Computed values

Crystal  Space group  Case  Method  Adsorption energy of whole CH4 in r2SCAN [eV]
Cu3Au-type Ir3Ta  -  (111) face  r2SCAN  -0.07
NbP  P-6m2  (10-11) face  r2SCAN  -0.19
Zn4Mg6Ba  P-6m2  (10-10) face  r2SCAN  -0.14
VGaMn3Se8  R3m  (01-12) face  r2SCAN  -0.06
Ni2Co3Y  P6/mmm  (10-10) face  r2SCAN  -0.14
In2Cu4Sr  I4/mcm  (310) face  r2SCAN  -0.19
cubic SnNb3  -  (100) face  r2SCAN  -0.24
NbO  Pm-3m  (100) surface  r2SCAN  -0.06